Calculations on the (101) surface of scheelite SrWO4 (space group I41/a) (4.9 Å film) with DFT-HSE06 yield a computed direct band gap of 6.380 eV.
With DFT-HSE06, we obtain for the (100) surface of MgHgSe2 (space group Pna21) (11.1 Å film) a computed direct band gap of 2.155 eV.
Calculations on CaTiF6 (space group Fm-3m, no. 225) with optB86b-vdW yield a computed direct band gap of 4.852 eV.
With DFT-HSE06, we obtain for ZrF4 (space group P21/c, no. 14) a computed direct band gap of 7.857 eV.
With DFT-r2SCAN, we obtain for ordered CdS0.5Te0.5 (space group Pmn21, no. 31) a computed direct band gap of 0.838 eV.
Calculations on the CsLi2BiBr6 (11-20) surface (space group R-3, no. 148) (film thickness 10.4 Å) with r2SCAN+rVV10 yield a computed direct band gap of 3.099 eV.
Measurements on bulk PbS (rocksalt, Fm-3m) find a smallest direct gap of 0.41 eV (300 K). With WC, we obtain for the PbS (010) surface (space group P21/m, no. 11) (film thickness 8.0 Å) a computed direct band gap of 1.238 eV.
With DFT-HSE06, we obtain for the CaAg2SnS4 (100) surface (space group I-42m, no. 121) (film thickness 12.2 Å) a computed direct band gap of 2.503 eV.